B2 LuMg (Pm-3m) was studied in DFT-r2SCAN, where its R at λ = 450 nm equals 53 %, its R at λ = 550 nm equals 56 %, its R at λ = 633 nm equals 59 % and its R at λ = 650 nm equals 60 %.

Nb2VRu5 (#55) was studied in DFT-r2SCAN, where its bulk modulus equals 269 GPa.